Task: estimate the rev-vdW-DF2 result for the reaction Al(N(CH3)2)(CH3)* → Al(N(CH3)2)* + CH3* on Al-terminated D023-ZrAl3(110) (remark: this method missed its lab check).
Answer: activation barrier from the adsorbed reactant 0.79 eV

Q: What does optB88-vdW//rev-vdW-DF2 give for SiCl4* → SiCl3* + Cl* on CoSi2(111), Si-terminated, 3.4 acac nm⁻² precoverage (1.49 nm² cell, acac: acetylacetonate) (remark: the same calculation in rev-vdW-DF2 missed its lab check on clean surfaces' barriers; the surface itself rearranges; the layer rearranges into a lower form than its reference; the layer has a lower arrangement that the search missed; the barrier may be too high, as the path starts above the reactants' lowest state; counts from the reactant's rearranged layer; the top may be too high, as its layer is in a higher form than the reactant's; the barrier may be too low, as DFT didn't follow the whole path)?
A: The activation barrier from the adsorbed reactant is 0.60 eV.

Q: What does optB88-vdW//rev-vdW-DF2 give for the reaction AlH(CH3)2* → AlH(CH3)* + CH3* on Al-terminated θ-CuAl2(001) precovered with 9.6 Cl per nm² (1.46 nm² cell) (remark: the same calculation in rev-vdW-DF2 missed its lab check on clean surfaces' barriers; the surface itself rearranges; the layer rearranges into a higher form than its reference, and a lower one may exist; the layer has a lower arrangement that the search missed; the barrier may be too high, as the path starts above the reactants' lowest state; may include a further rebuilding of the surface)?
A: The activation barrier from the adsorbed reactant is 1.36 eV.

Q: What does RPBE//rev-vdW-DF2 give for the elementary step (CH3C5H4)* → cyclo[C(CH2)CHCHCHCH]* + H* on the Ir(100) surface?
A: The activation barrier from the adsorbed reactant is 0.67 eV.

Task: estimate the rev-vdW-DF2 result for the reaction Al(hfac)I2* → Al(hfac)I* + I* on Al/Cu-terminated η2-CuAl(001) (axes b < c < a) (hfac: hexafluoroacetylacetonate) (remark: this method missed its lab check).
Answer: activation barrier from the adsorbed reactant 0.02 eV and energy of the transition state relative to the gas-phase reactant -2.92 eV

Q: What does r2SCAN+rVV10//rev-vdW-DF2 give for the reaction CHCCCHCHO* → CHCCCHCO* + H* on Rh(100) (remark: the same calculation in rev-vdW-DF2 missed its lab check)?
A: The activation barrier from the adsorbed reactant is 0.35 eV.

Task: estimate the RPBE//rev-vdW-DF2 result for the formation of AlI2* and I* from AlI3* on the Al/Ni-terminated NiAl(110) slab with PF3 preadsorbed at a surface density of 3.2 nm⁻² (0.94 nm² cell) (remark: it may split as it lands; the saddle has no imaginary mode on a rigid slab; the layer rearranges into a higher form than its reference, and a lower one may exist; an earlier saddle may be higher; the reactant is unbound in this method, so this means little).
Answer: activation barrier from the adsorbed reactant 0.11 eV

Q: What does rev-vdW-DF2 give for the reaction Hf(N(CH3)2)CpN* → HfCpN* + N(CH3)2* on Hf/N-terminated HfN(100) (remark: this method missed its lab check)?
A: The activation barrier from the adsorbed reactant is 1.43 eV.